Calculated properties

According to LDA, GaAlTeS (P3m1) (-2.4% biaxial strain in the (0001) plane, other dimensions held) has a calculated smallest direct gap of 0.776 eV.
At the r2SCAN level, K₂CN₂ (C2/m, #12) shows a lowest optical phonon at the zone centre (negative if imaginary) of 85.27 cm⁻¹.
According to PBEsol, ZrSi2C3 (Imm2) (-3.6% biaxial strain in the (100) plane, other dimensions held) has an energy relative to the unstrained cell of 51.65 meV/atom and a mean in-plane stress, positive in tension of -20.36 GPa.
According to HSE06, D1a WNi₄ has a density of states within about 0.2 eV of the Fermi level of 0.508 states/eV per atom.
According to PBEsol, Hg₄SSe₂Te (I4̄2m, #121) (remark: without LO-TO splitting) has a highest zone-center phonon of 241 cm-1.
According to vdW-DF3-opt1, SnGeSc2S5 (R3m) has a density of states within about 0.2 eV of the Fermi level of 0.203 states/eV per atom.
According to HSE06, GeMoCSn (P-4m2) has a volume of 18.8 Å³/atom.
At the PBEsol level, AgAuSn (F4̄3m, #216) shows a volume of 21.8 Å³/atom.
According to r²SCAN+D3(BJ), RbTaSCl₄ (C2, #5) has a lowest optical phonon at the zone centre (negative if imaginary) of 51.74 cm⁻¹.
According to EAM (force field), Zr₂TiAu (P4/mmm, #123) (biaxially strained by -0.8% in the (100) plane) (remark: without LO-TO splitting) has a highest zone-center phonon of 234 cm-1.
At the HSE06 level, Sc₄C₃ (I4̄3d, #220) shows a calculated band gap of 1.02 eV.
At the PET-MAD-S 1.6 (machine-learned potential) level, V₂SiMoC₄ (P3m1, #156) (biaxially strained by -0.5% in the (0001) plane) shows a lowest optical phonon at the zone centre (negative if imaginary) of 83.75 cm⁻¹.